Simulation summary

| Compound | Space group | System | Theory | Remark | Result |
|---|---|---|---|---|---|
| GdYRu2Pd2 | Pmma | 2/2 SL | r²SCAN | - | net magnetization 1.18 μB per atom |
| HgAsP | Pmma | 1/1 SL | GGA-PBEsol | - | enthalpy of formation 0.06 eV atom⁻¹ |
| Hf6FeSe2 | P-62m | - | GGA-PBEsol | - | enthalpy of formation -0.66 eV atom⁻¹ |
| YPtSiGe | Amm2 | 1/1 SL | r²SCAN | - | average volume per atom 18.8 Å³/atom |
| MgHgCd2Se4 | P2221 | 2/2 SL | optB88-vdW | doubtful: it includes the strain energy of another functional's geometry | enthalpy of formation -0.66 eV atom⁻¹ |
| ZrTaV2GeSi | P4mm | 1 + 1 superlattice | LAK | - | density of states within about 0.4 eV of the Fermi energy 0.415 states/eV per atom |
| Sc4SnGeS2 | P2/m | 1/1 SL | GGA-PBEsol | - | density of states within about 0.4 eV of the Fermi energy 0.603 states/eV per atom |
| Ba6SnGeO2 | P4/mmm | 1/1 SL | r²SCANh | - | theoretical band-gap energy 0.00 eV |